Computed values

Formula	Space group	Functional	Remark	Result
BiSSc2	R-3m	DFT (r2SCAN)	-	resistivity times mean free path along worst axis 41.8 ×10⁻¹⁶ Ω m²
AuBa2I	R3m	hybrid DFT (HSE06)	-	calculated band gap with spin-orbit coupling 0.00 eV
Ga2Sn5Y4	P2/m	DFT (r2SCAN)	-	field gradient Vzz (Ga) -4.45 ×10²¹ V/m²; field gradient's asymmetry (Ga) 0.78; quadrupole coupling size (Ga) 18.4 MHz; highest NQR line (Ga) 10.1 MHz
C14H19NO2	P21	DFT (r2SCAN)	-	r2SCAN gap without the coupling 3.25 eV
Cr5Mn4	I4/mmm	DFT (r2SCAN)	-	formation energy 0.04 eV per atom
ErIrSn	P-62m	DFT (r2SCAN)	metallic, and in good metals electrons carry most of the heat	bulk over shear modulus 2.83; longitudinal sound speed 3.92 km/s; transverse sound speed 1.92 km/s; mean sound speed 2.16 km/s; Debye temperature 234 K; minimum lattice thermal conductivity 0.57 W/(m K)
Ge4LaPt2Y	Immm	DFT (r2SCAN)	-	interband ε2 (3 eV) 14; interband ε2 (5 eV) 9.4
ordered Sr0.5Ca0.5Mg2Pt	Amm2	DFT (r2SCAN)	-	states at the Fermi level 0.56 per eV per atom